{"formula": "olivine iron phosphate (110) surface", "sg": "Pnma, No. 62", "case": "outermost layer O, subsurface O, P, a half layer of O, Fe, a half layer of O, O, O and P, from the bulk band edges", "xc": "r2SCAN+U", "ionisation energy [eV]": 10.28}
{"formula": "orthorhombic CrO (chromium(II) oxide)", "sg": "Cccm, No. 66", "case": "(221) slab, outermost layer a half layer of Cr, subsurface O, from the bulk band edges", "xc": "r2SCAN+U", "ionisation energy [eV]": 4.53}
{"formula": "monoclinic Mn₂VSbO₆ (10-1) surface", "sg": "P2₁/c, No. 14", "case": "outermost layer a half layer of O, subsurface a half layer of O and O, from the bulk band edges", "xc": "HSE", "ionisation energy [eV]": 6.92}
{"formula": "stannite Ag₂CdSnS₄ (102) surface", "case": "outermost layer Ag₂CdSnS₄, subsurface Ag₂CdSnS₄, from the bulk band edges", "xc": "r2SCAN+rVV10", "ionisation energy [eV]": 5.92}
{"formula": "orthorhombic Na₂CuAs (310) surface", "sg": "Cmcm, No. 63", "case": "outermost layer As, subsurface Na, from the bulk band edges", "xc": "HSE", "ionisation energy [eV]": 3.82}
{"formula": "Bi2SeS2", "sg": "R-3m", "case": "(0001) surface, ending in S over Bi, from the bulk band edges", "xc": "HSE", "ionisation energy [eV]": 6.57}
{"formula": "triclinic ordered Sb₂Se₀.₇₅S₂.₂₅ (01-1) surface", "sg": "P-1, No. 2", "case": "outermost layer 2 S, subsurface Se, from the bulk band edges", "xc": "r2SCAN+rVV10", "ionisation energy [eV]": 6.00}
{"formula": "hexagonal Ba₁₂Cl₅F₁₉ (10-10) surface", "sg": "P-62m, No. 189", "case": "outermost layer F, subsurface Ba, from the bulk band edges", "xc": "HSE", "ionisation energy [eV]": 7.13}